With r2SCAN, we obtain for NH<sub>4</sub>Ge<sub>3</sub>O<sub>4</sub>(BO<sub>4</sub>) (space group P-1) a shear modulus G of 23.5 GPa, a modulus of elasticity of 61.4 GPa, a ν of 0.31, a density of 3.44 g/cm^3, an incompressibility K of 46.2 GPa and a universal anisotropy index (5G_V/G<sub>R</sub> + K<sub>V</sub>/K<sub>R</sub> − 6) of 3.5.
With r2SCAN, we obtain for Ti<sub>5</sub>In<sub>2</sub>C<sub>3</sub> (space group R-3m) a cell volume per atom of 14.0 Å³ per atom.
With r2SCAN, we obtain for HfNi<sub>4</sub>Al<sub>3</sub> (space group R-3m) a N(E<sub>F</sub>) of 0.53 per eV per atom.
With r2SCAN, we obtain for La<sub>3</sub>Rh<sub>2</sub>B<sub>2</sub>N<sub>3</sub> (space group I4/mmm) (remark: metallic, and in good metals electrons carry most of the heat) a ratio of bulk modulus to shear modulus of 2.27, a compressional wave velocity of 5.83 km/s, a transverse elastic wave velocity v<sub>t</sub> of 3.07 km/s, an average acoustic velocity of 3.43 km/s, a characteristic Debye temperature Θ of 414 K and a κ<sub>ph</sub>,min of 1.1 W/m-K.